Calculated properties

Compound, Space group, System, Functional, Remark, Result
ZrCu4Ag, No. 216, r2SCAN structure, LAK + Boltzmann transport with a constant mean free path, the same calculation in r2SCAN missed its lab check; the mean Hall coefficient's sign depends on the scattering that is assumed, "normal Hall coefficient at 295 K (low field, negative for n-type conduction) 0.842 ×10⁻¹⁰ m³/C"
Ca2Pd2Ge, No. 43, "r2SCAN structure, axes c < a < b", r²SCAN + Boltzmann transport with a constant relaxation time, this method missed its lab check on Hall coefficients for a constant mean free path; the mean Hall coefficient's sign depends on the scattering that is assumed; so anisotropic that a polycrystal's value can lie far from the mean, "ordinary low-field Hall coefficient RH for B ∥ a at 295 K (negative for electrons) -5.52 ×10⁻¹⁰ m³/C; 295 K ordinary Hall coeff. (low field, B along b, − for electrons, + for holes) 3.24 ×10⁻¹⁰ m³/C; weak-field ordinary Hall constant at 295 K for a c-axis field (positive if hole-like) 24.1 ×10⁻¹⁰ m³/C; 295 K ordinary Hall coeff. (low field, avg. over directions, − for electrons, + for holes) 7.27 ×10⁻¹⁰ m³/C"
LiYGa4, No. 187, r2SCAN structure, r²SCAN + Boltzmann transport with a constant mean free path, "this method missed its lab check; the mean Hall coefficient's sign depends on the scattering that is assumed; the bands' parts of the mean Hall coefficient nearly cancel, so unequal scattering could change even its sign", "ordinary low-field Hall coefficient RH for B ∥ a at 295 K (negative for electrons) -42.7 ×10⁻¹⁰ m³/C; weak-field ordinary Hall constant at 295 K for a c-axis field (positive if hole-like) 8.42 ×10⁻¹⁰ m³/C; 295 K ordinary Hall coeff. (low field, avg. over directions, − for electrons, + for holes) -25.7 ×10⁻¹⁰ m³/C"
Lu3NiGa5, No. 189, r2SCAN structure, PBEsol + Boltzmann transport with a constant mean free path, the same calculation in r2SCAN missed its lab check; the mean Hall coefficient's sign depends on the scattering that is assumed, "ordinary low-field Hall coefficient RH for B ∥ a at 295 K (negative for electrons) -0.294 ×10⁻¹⁰ m³/C; weak-field ordinary Hall constant at 295 K for a c-axis field (positive if hole-like) -4.96 ×10⁻¹⁰ m³/C; 295 K ordinary Hall coeff. (low field, avg. over directions, − for electrons, + for holes) -1.85 ×10⁻¹⁰ m³/C"
distrontium nitride, No. 166, r2SCAN structure, r²SCAN + Boltzmann transport with a constant relaxation time, "this method missed its lab check on Hall coefficients for a constant mean free path; without dispersion, so weakly bound layers or chains may lie too far apart; so anisotropic that a polycrystal's value can lie far from the mean", "ordinary low-field Hall coefficient RH for B ∥ a at 295 K (negative for electrons) -8.41 ×10⁻¹⁰ m³/C; weak-field ordinary Hall constant at 295 K for a c-axis field (positive if hole-like) -5.87 ×10⁻¹⁰ m³/C; 295 K ordinary Hall coeff. (low field, avg. over directions, − for electrons, + for holes) -7.56 ×10⁻¹⁰ m³/C"
Y2B3C2, Cmmm, "r2SCAN structure, axes a < c < b", PBEsol + Boltzmann transport with a constant mean free path, the same calculation in r2SCAN missed its lab check; a component's sign depends on the scattering that is assumed, "ordinary low-field Hall coefficient RH for B ∥ a at 295 K (negative for electrons) 0.485 ×10⁻¹⁰ m³/C; 295 K ordinary Hall coeff. (low field, B along b, − for electrons, + for holes) -1.10 ×10⁻¹⁰ m³/C; weak-field ordinary Hall constant at 295 K for a c-axis field (positive if hole-like) 2.41 ×10⁻¹⁰ m³/C; 295 K ordinary Hall coeff. (low field, avg. over directions, − for electrons, + for holes) 0.598 ×10⁻¹⁰ m³/C"
LaPdO3, No. 62, "r2SCAN structure, axes c < a < b", LAK + Boltzmann transport with a constant mean free path, the same calculation in r2SCAN missed its lab check; the mean Hall coefficient's sign depends on the scattering that is assumed; so anisotropic that a polycrystal's value can lie far from the mean, "ordinary low-field Hall coefficient RH for B ∥ a at 295 K (negative for electrons) -2.04 ×10⁻¹⁰ m³/C; 295 K ordinary Hall coeff. (low field, B along b, − for electrons, + for holes) 2.11 ×10⁻¹⁰ m³/C; weak-field ordinary Hall constant at 295 K for a c-axis field (positive if hole-like) -1.69 ×10⁻¹⁰ m³/C; 295 K ordinary Hall coeff. (low field, avg. over directions, − for electrons, + for holes) -0.541 ×10⁻¹⁰ m³/C"
L12 YIn3, -, r2SCAN structure, PBEsol + Boltzmann transport with a constant relaxation time, the same calculation in r2SCAN missed its lab check on Hall coefficients for a constant mean free path, "normal Hall coefficient at 295 K (low field, negative for n-type conduction) -3.33 ×10⁻¹⁰ m³/C"
SrPtGe, No. 198, r2SCAN structure, HSE06 + Boltzmann transport with a constant mean free path, the same calculation in r2SCAN missed its lab check, "normal Hall coefficient at 295 K (low field, negative for n-type conduction) 11.5 ×10⁻¹⁰ m³/C"
CaCu5-type YCu5, -, r2SCAN structure, r²SCAN + Boltzmann transport with a constant relaxation time, this method missed its lab check on Hall coefficients for a constant mean free path; so anisotropic that a polycrystal's value can lie far from the mean, "ordinary low-field Hall coefficient RH for B ∥ a at 295 K (negative for electrons) -0.918 ×10⁻¹⁰ m³/C; weak-field ordinary Hall constant at 295 K for a c-axis field (positive if hole-like) -4.46 ×10⁻¹⁰ m³/C; 295 K ordinary Hall coeff. (low field, avg. over directions, − for electrons, + for holes) -2.10 ×10⁻¹⁰ m³/C"
barium monogermanide, No. 63, "r2SCAN structure, axes c < a < b", r²SCAN + spin-orbit coupling + Boltzmann transport with a constant relaxation time, the same calculation in r2SCAN missed its lab check on Hall coefficients for a constant mean free path; the mean Hall coefficient's sign depends on the scattering that is assumed; so anisotropic that a polycrystal's value can lie far from the mean, "ordinary low-field Hall coefficient RH for B ∥ a at 295 K (negative for electrons) 4.04 ×10⁻¹⁰ m³/C; 295 K ordinary Hall coeff. (low field, B along b, − for electrons, + for holes) 36.4 ×10⁻¹⁰ m³/C; weak-field ordinary Hall constant at 295 K for a c-axis field (positive if hole-like) -25.0 ×10⁻¹⁰ m³/C; 295 K ordinary Hall coeff. (low field, avg. over directions, − for electrons, + for holes) 5.17 ×10⁻¹⁰ m³/C"
CrB-type SrGe, Cmcm, "r2SCAN structure, axes c < a < b", LAK + Boltzmann transport with a constant relaxation time, the same calculation in r2SCAN missed its lab check on Hall coefficients for a constant mean free path; so anisotropic that a polycrystal's value can lie far from the mean, "ordinary low-field Hall coefficient RH for B ∥ a at 295 K (negative for electrons) -4.53 ×10⁻¹⁰ m³/C; 295 K ordinary Hall coeff. (low field, B along b, − for electrons, + for holes) 21.1 ×10⁻¹⁰ m³/C; weak-field ordinary Hall constant at 295 K for a c-axis field (positive if hole-like) -8.14 ×10⁻¹⁰ m³/C; 295 K ordinary Hall coeff. (low field, avg. over directions, − for electrons, + for holes) 2.80 ×10⁻¹⁰ m³/C"
Pd5AgP, No. 123, r2SCAN structure, r²SCAN + Boltzmann transport with a constant mean free path, "this method missed its lab check; the bands' parts of the mean Hall coefficient nearly cancel, so unequal scattering could change even its sign", "ordinary low-field Hall coefficient RH for B ∥ a at 295 K (negative for electrons) -2.37 ×10⁻¹⁰ m³/C; weak-field ordinary Hall constant at 295 K for a c-axis field (positive if hole-like) -0.184 ×10⁻¹⁰ m³/C; 295 K ordinary Hall coeff. (low field, avg. over directions, − for electrons, + for holes) -1.64 ×10⁻¹⁰ m³/C"
YPtAs, P63/mmc, r2SCAN structure, r²SCAN + spin-orbit coupling + Boltzmann transport with a constant relaxation time, the same calculation in r2SCAN missed its lab check on Hall coefficients for a constant mean free path; so anisotropic that a polycrystal's value can lie far from the mean, "ordinary low-field Hall coefficient RH for B ∥ a at 295 K (negative for electrons) -5.08 ×10⁻¹⁰ m³/C; weak-field ordinary Hall constant at 295 K for a c-axis field (positive if hole-like) 21.6 ×10⁻¹⁰ m³/C; 295 K ordinary Hall coeff. (low field, avg. over directions, − for electrons, + for holes) 3.82 ×10⁻¹⁰ m³/C"
CaPb3, Pm-3m, r2SCAN structure, r²SCAN + Boltzmann transport with a constant mean free path, this method missed its lab check; the lattice has imaginary phonons at 295 K in one or more functionals, "normal Hall coefficient at 295 K (low field, negative for n-type conduction) -23.9 ×10⁻¹⁰ m³/C"
Li7Ge2, No. 65, "r2SCAN structure, axes c < a < b", r²SCAN + spin-orbit coupling + Boltzmann transport with a constant relaxation time, the same calculation in r2SCAN missed its lab check on Hall coefficients for a constant mean free path; so anisotropic that a polycrystal's value can lie far from the mean, "ordinary low-field Hall coefficient RH for B ∥ a at 295 K (negative for electrons) -7.46 ×10⁻¹⁰ m³/C; 295 K ordinary Hall coeff. (low field, B along b, − for electrons, + for holes) -0.047 ×10⁻¹⁰ m³/C; weak-field ordinary Hall constant at 295 K for a c-axis field (positive if hole-like) 0.793 ×10⁻¹⁰ m³/C; 295 K ordinary Hall coeff. (low field, avg. over directions, − for electrons, + for holes) -2.24 ×10⁻¹⁰ m³/C"
HfIrGe, No. 62, "r2SCAN structure, axes b < a < c", r²SCAN + Boltzmann transport with a constant mean free path, "this method missed its lab check; the mean Hall coefficient's sign depends on the scattering that is assumed; the bands' parts of the mean Hall coefficient nearly cancel, so unequal scattering could change even its sign", "ordinary low-field Hall coefficient RH for B ∥ a at 295 K (negative for electrons) -1.55 ×10⁻¹⁰ m³/C; 295 K ordinary Hall coeff. (low field, B along b, − for electrons, + for holes) 1.08 ×10⁻¹⁰ m³/C; weak-field ordinary Hall constant at 295 K for a c-axis field (positive if hole-like) 0.453 ×10⁻¹⁰ m³/C; 295 K ordinary Hall coeff. (low field, avg. over directions, − for electrons, + for holes) -0.003 ×10⁻¹⁰ m³/C"
WCoP, No. 62, "r2SCAN structure, axes b < a < c", PBEsol + Boltzmann transport with a constant relaxation time, the same calculation in r2SCAN missed its lab check on Hall coefficients for a constant mean free path; the mean Hall coefficient's sign depends on the scattering that is assumed; so anisotropic that a polycrystal's value can lie far from the mean, "ordinary low-field Hall coefficient RH for B ∥ a at 295 K (negative for electrons) 4.07 ×10⁻¹⁰ m³/C; 295 K ordinary Hall coeff. (low field, B along b, − for electrons, + for holes) -1.17 ×10⁻¹⁰ m³/C; weak-field ordinary Hall constant at 295 K for a c-axis field (positive if hole-like) 1.22 ×10⁻¹⁰ m³/C; 295 K ordinary Hall coeff. (low field, avg. over directions, − for electrons, + for holes) 1.38 ×10⁻¹⁰ m³/C"
LaPdTl, No. 189, r2SCAN structure, r²SCAN + Boltzmann transport with a constant mean free path, this method missed its lab check; so anisotropic that a polycrystal's value can lie far from the mean, "ordinary low-field Hall coefficient RH for B ∥ a at 295 K (negative for electrons) 1.25 ×10⁻¹⁰ m³/C; weak-field ordinary Hall constant at 295 K for a c-axis field (positive if hole-like) 12.2 ×10⁻¹⁰ m³/C; 295 K ordinary Hall coeff. (low field, avg. over directions, − for electrons, + for holes) 4.90 ×10⁻¹⁰ m³/C"
α-La3Al11, -, "r2SCAN structure, axes a < b < c", PBEsol + Boltzmann transport with a constant relaxation time, the same calculation in r2SCAN missed its lab check on Hall coefficients for a constant mean free path; the mean Hall coefficient's sign depends on the scattering that is assumed, "ordinary low-field Hall coefficient RH for B ∥ a at 295 K (negative for electrons) -3.77 ×10⁻¹⁰ m³/C; 295 K ordinary Hall coeff. (low field, B along b, − for electrons, + for holes) 0.095 ×10⁻¹⁰ m³/C; weak-field ordinary Hall constant at 295 K for a c-axis field (positive if hole-like) 0.658 ×10⁻¹⁰ m³/C; 295 K ordinary Hall coeff. (low field, avg. over directions, − for electrons, + for holes) -1.00 ×10⁻¹⁰ m³/C"
K3Hg11, No. 71, "r2SCAN structure, axes a < b < c", LAK + Boltzmann transport with a constant relaxation time, the same calculation in r2SCAN missed its lab check on Hall coefficients for a constant mean free path; the mean Hall coefficient's sign depends on the scattering that is assumed, "ordinary low-field Hall coefficient RH for B ∥ a at 295 K (negative for electrons) -12.1 ×10⁻¹⁰ m³/C; 295 K ordinary Hall coeff. (low field, B along b, − for electrons, + for holes) -2.76 ×10⁻¹⁰ m³/C; weak-field ordinary Hall constant at 295 K for a c-axis field (positive if hole-like) -8.69 ×10⁻¹⁰ m³/C; 295 K ordinary Hall coeff. (low field, avg. over directions, − for electrons, + for holes) -7.84 ×10⁻¹⁰ m³/C"
Lu2Cu2In, No. 127, r2SCAN structure, LAK + Boltzmann transport with a constant relaxation time, the same calculation in r2SCAN missed its lab check on Hall coefficients for a constant mean free path; so anisotropic that a polycrystal's value can lie far from the mean, "ordinary low-field Hall coefficient RH for B ∥ a at 295 K (negative for electrons) 2.66 ×10⁻¹⁰ m³/C; weak-field ordinary Hall constant at 295 K for a c-axis field (positive if hole-like) 2.53 ×10⁻¹⁰ m³/C; 295 K ordinary Hall coeff. (low field, avg. over directions, − for electrons, + for holes) 2.61 ×10⁻¹⁰ m³/C"
Ca2Ni12As7, No. 174, r2SCAN structure, r²SCAN + Boltzmann transport with a constant relaxation time, this method missed its lab check on Hall coefficients for a constant mean free path; the mean Hall coefficient's sign depends on the scattering that is assumed; so anisotropic that a polycrystal's value can lie far from the mean, "ordinary low-field Hall coefficient RH for B ∥ a at 295 K (negative for electrons) 2.08 ×10⁻¹⁰ m³/C; weak-field ordinary Hall constant at 295 K for a c-axis field (positive if hole-like) -3.64 ×10⁻¹⁰ m³/C; 295 K ordinary Hall coeff. (low field, avg. over directions, − for electrons, + for holes) 0.175 ×10⁻¹⁰ m³/C"
Na3Hg2, No. 136, r2SCAN structure, LAK + Boltzmann transport with a constant mean free path, the same calculation in r2SCAN missed its lab check; so anisotropic that a polycrystal's value can lie far from the mean, "ordinary low-field Hall coefficient RH for B ∥ a at 295 K (negative for electrons) 0.491 ×10⁻¹⁰ m³/C; weak-field ordinary Hall constant at 295 K for a c-axis field (positive if hole-like) -10.5 ×10⁻¹⁰ m³/C; 295 K ordinary Hall coeff. (low field, avg. over directions, − for electrons, + for holes) -3.18 ×10⁻¹⁰ m³/C"